Compound & Symmetry & Case & Theory & Remark & Result & measured \\
\hline
trigonal lithium niobate & - & Si substitutional on Li (SiLi), substitution level 1/8 & r²SCAN+rVV10 & - & substitution energy E_sub 2.71 eV & - \\
LaZnPS & R3̄m, no. 166 & neutral Zn monovacancy (VZn), 32-atom supercell & HSE06 & doubtful: the moment doesn't fit the electron count, so bands are partly filled on this k-mesh & calculated width of the largest electronic gap close to EF 1.043 eV; calculated HOMO-LUMO gap 0.000 eV; total spin moment per cell 1.5 μB; maximum site-projected spin moment 0.166 μB & - \\
Mg7Sb & P-6m2 & neutral Mg vacancy (site 3 of 3), 48-atom cell & r2SCAN & - & average nearest-neighbor outward relaxation at the defect site -0.035 Å; largest displacement magnitude among host-lattice atoms 0.090 Å & - \\
ordered Cd₀.₇₅Zn₀.₂₅S₀.₂₅Te₀.₇₅ (112̄0) surface & R3m, no. 160 & 11.0 Å slab & HSE06 & - & calculated minimum vertical band gap 2.081 eV & - \\
ordered Hf₀.₂Zr₀.₈Zn (110) surface & P4/mmm, no. 123 & 9.3 Å slab & PBEsol & - & surface energy 1.92 J m⁻² & - \\
BeZn₆S₄Te₃ & Cm, no. 8 & Cu substitutional on Zn (CuZn) (site 3 of 6), substitution level 1/12 & PBEsol & doubtful & total spin moment per cell 0.150 μB; maximum site-projected spin moment 0.029 μB & - \\
Mg₅IrPd₄ & P4/mmm, no. 123 & - & PBEsol & - & volume per atom 15.3 Å³/atom & - \\
ordered CaGa₂.₅Al₁.₅ & P4̄m2, no. 115 & neutral antisite Ga on the Al sublattice (GaAl) (5-fold site), 30-atom supercell, elemental reference states & r2SCAN & - & defect formation enthalpy ΔHf -0.34 eV & - \\
CdCl2-type cadmium bromide & - & - & LDA & - & calculated minimum vertical band gap 2.636 eV & band gap = 4.5 eV \\
Ga₂B₄As₃Sb₃ & P3m1, no. 156 & Al substitutional on B (AlB) (site 3 of 4), substitution level 1/12 & LDA & - & calculated HOMO-LUMO gap 0.149 eV & - \\
YPd₂Sb & - & (112̄0) slab, ~11 Å thick, indexed on the ordered crystal's axes, outermost Pd replaced by Au & r2SCAN & - & calculated band gap 0.00 eV & - \\
PbC₂N₂S₂ & C2/c, no. 15 & neutral N monovacancy (VN), 28-atom supercell & r2SCAN & - & calculated HOMO-LUMO gap 0.793 eV & - \\
AcOH & F-43m & - & r2SCAN & - & E_f -2.38 eV atom⁻¹ & - \\
UMoC₂ & Pnma, no. 62 & W substitutional on Mo (WMo), 12.5% W doping & r2SCAN & - & a-axis length 5.627 Å; b-axis lattice constant 3.219 Å; cell length c 11.04 Å; average distance from the dopant site to its 5 nearest neighbors 2.154 Å; relative change in mean atomic volume 0.015 % & - \\
ZrPdGe & Pnma & (001) surface, 7.7 Å film & r2SCAN & - & calculated band gap 0.00 eV & - \\
ordered HfS₀.₇₅Se₀.₇₅Te₀.₅ & Cm, no. 8 & P substitutional on Se (PSe) (site 2 of 3), substitution level 1/6 & OFR2 & - & near-Fermi-level density of states (DOS, window half-width ≈ 0.4 eV) 0.171 states/eV per atom & - \\